an extra Bi atom in amorphous ZrB2, relaxed from the largest voids, mean over sites
functional: r2SCAN meta-GGA
remark: a learned potential made the glass
q_Bader(Bi) at the energy minimum: -0.54 e
volume enclosed by the zero-flux surfaces around Bi at its equilibrium site: 25.0 Å³
local moment on the Bi atom at its resting site: 0 μB
distance from Bi to its nearest neighbor at rest: 2.46 angstrom